A neutral Ti monovacancy in B2 CoTi (Ti-rich regime) was studied in DFT-r2SCAN (remark: ends as Co on Ti's site beside a vacancy of Co), where its formation energy E_f equals 2.9 eV. Within DFT-r2SCAN, a (101) slab of Ba2NiO4 (I4/mmm, no. 139) (terminated by half a plane of Ba, with O beneath) is found to have a mean specific surface energy of 0.99 J/m2 and an azimuthally averaged mean surface stress (tensile > 0) of 0.9 N/m.